Computed values

- BN [F-43m], Cu on B's site, net spin 3 μB at charge +1 and 2 μB at charge 0: DFT-r2SCAN (remark: such values missed their lab check) photoluminescence linewidth at 0 K for recombination of a conduction-band electron with the defect in charge state +1 0.44 eV
- monoclinic HfO₂, pair made of F substituting for O and La substituting for Hf, charge -1, spin 1/2, on the O site with 3 Hf at a mean 2.08 Å, about C1 symmetry, nucleus: Hf with 7 O at 2.05 to 2.23 Å, 3.54 Å from the atom with the most spin: DFT-HSE06 (remark: hardly checked against measurements for such a metal; this charge is never the stable one; the orbital term is left out, and may be large; the isotropic part lacks core polarization) smallest-magnitude principal value of the ¹⁷⁷Hf hyperfine tensor 12.4 MHz, ¹⁷⁷Hf HFC principal value Aii (second largest in magnitude) 13.4 MHz, ¹⁷⁷Hf A-tensor eigenvalue of largest magnitude 13.6 MHz
- polar orthorhombic (Pca21) HfO₂ with Sr on 3.12% of the cation sites and Nb on 6.25% of the cation sites, mechanically free, single Hf₂₉Nb₂SrO₆₄ SQS, monodomain, long axis as 1, polarization as 3, sign of P taken from the fluorite reference: DFT-r2SCAN (remark: not checked against measurements) piezoelectric charge coefficient (d33) -1.5 pm/V, piezoelectric charge coefficient (d31) -4.8 pm/V, piezoelectric charge coefficient (d32) -1.8 pm/V, piezoelectric charge coefficient (d15) -3.3 pm/V, piezoelectric charge coefficient (d24) 7.9 pm/V, d33,f with in-plane substrate clamping, along c -3.36 pm/V
- gas-phase ligand-exchange reaction Co(CH₂CHCH₂)(CO)₃ + SiCl₄ → CoCl(CO)₃ + SiCl₃CH₂CHCH₂: ωB97X-D3(BJ) Co-Cl bond length in the first product (bond formed by the reaction) 2.15 Å, Mayer bond order of the new Co-Cl bond in the first product 0.94, charge on Co in the first product from Hirshfeld population analysis 0.06 e, length of the newly formed Si–C bond in the second product 1.85 Å, Mayer bond order of the new Si-C bond in the second product 1.10, Hirshfeld atomic charge of Si in the second reaction product 0.36 e
- gaseous NiCl2(tmeda), name: dichloro(tetramethylethylenediamine)nickel: B2GP-PLYP-D3(BJ)//ωB97X-D3(BJ) (remark: not checked against measurements; a ground state's spin is unsure) first adiabatic ionization energy 8.37 eV
- gas-phase ligand-exchange reaction VOCl₃ + SiH₂I₂ → VOCl₂I + SiH₂ClI: ωB97X-D3(BJ) V-I bond length in the first product (bond formed by the reaction) 2.47 Å, Mayer bond order of the new V-I bond in the first product 1.25, charge on V in the first product from Hirshfeld population analysis 0.39 e, length of the newly formed Si–Cl bond in the second product 2.04 Å, Mayer bond order of the new Si-Cl bond in the second product 1.18, Hirshfeld atomic charge of Si in the second reaction product 0.30 e
- surface reaction N₂H₄(ads) → NH₂NH(ads) + H(ads) on Mo(110) precovered with 2.3 ethylcyclopentadienyl groups per nm², cell cross-section 1.75 nm^2: optB88-vdW//rev-vdW-DF2 (remark: not checked against measurements) reaction energy E_rxn, non-interacting separate adsorbates -1.27 eV
- amorphous In-Ga-Zn oxide (In:Ga:Zn = 2:3:1), O atom (bonded to 2 In and 1 Ga; 2.62 Å from the defect) at interstitial H (charge -1; as H on metal; nearest metals In at 1.9 Å, In at 2.0 Å, Ga at 2.7 Å, In at 3.1 Å and Zn at 3.2 Å): HSE06 on r2SCAN geometries (remark: such values missed their lab check; a learned potential made the glass; usually not the lowest form at this charge; includes a lasting rearrangement of the glass) electric quadrupole coupling constant C_Q of the O-17 nucleus 5.06 MHz
- monoclinic ZrO₂ [P2₁/c], pair made of Ca substituting for Zr and Ta substituting for Zr, charge 0, spin 1/2, about C1 symmetry, nucleus: Zr with 7 O at 2.04 to 2.27 Å, 2.13 Å from the atom with the most spin: PBEsol on HSE06 geometries (remark: this charge is never the stable one; the isotropic part lacks core polarization) b(⁹¹Zr) (axial hf coupling, A∥ = a + 2b) 0.31 MHz
- hydrogenated amorphous silicon, with 10% H (modelled as H12Si108), reaction Si-H + CH3OH → Si-OCH3 + H2 of one molecule with one Si-H bond, at one 1.5 Å bond picked for a low transition state, with the attacked Si bonded to H at 1.50, Si at 2.35, Si at 2.45 and Si at 2.49 Å, and the leaving H to 1 Si: PBE0-D3(BJ) on r2SCAN+rVV10 geometries (remark: the same calculation in r2SCAN+rVV10 missed its lab check on reaction energies; a learned potential made the glass; some cells of the glass have a lower form; counted from a lower form of the glass) E_products − E_reactants (free molecule and empty glass as reactants, byproduct removed to the gas phase) -0.67 eV
- (111)B-oriented GaAs with a clean 2×2 surface, reaction H2O(g) → OH* + H* (dissociative adsorption) at two atoms of one trimer (bare As and bare As), periodic surface cell, 1.66 nm²: transition-state theory on ωB97M-V//r2SCAN+rVV10 (remark: r2SCAN+rVV10 missed its lab check on barriers) log10 of the number of barrier crossings per second per free site from the gas at 1 Torr, 400 °C -16.1, log10 of the number of barrier crossings per second per free site from the gas at 1 Torr, 550 °C -12.5, log10 of the number of barrier crossings per second per free site from the gas at 1 Torr, 700 °C -10.1, log10(k/s⁻¹) from the adsorbed state at 400 °C -8.9
- Si(111):H (1 H per topmost Si), ordered monolayer of the alkene C9H10 (Si-H* + R-CH=CH2 → Si-CH2CH2R*, R = benzyl), 2-molecule cell, 5.21 molecules/nm²: r2SCAN+rVV10 on rev-vdW-DF2 geometries (remark: this kind of calculation missed its lab check; such changes were mostly too negative) coating-induced vacuum level shift without band bending -0.75 eV